{"compound": "N diffusion along the coincidence interface of Rh(111) with Al-terminated α-Al2O3(0001)", "system": "matched at 3:1 surface cells, rotated by 30°, Al2O3 strained by -2.2% and -2.2%", "method": "DFT (r2SCAN)", "remark": "this method missed its lab check; an idealized interface; some host atoms leave their sites in the lowest form; the cell's two interfaces act on each other across the thin layer", "energy of the interstitial N above the most stable state of N there [eV]": 0.00}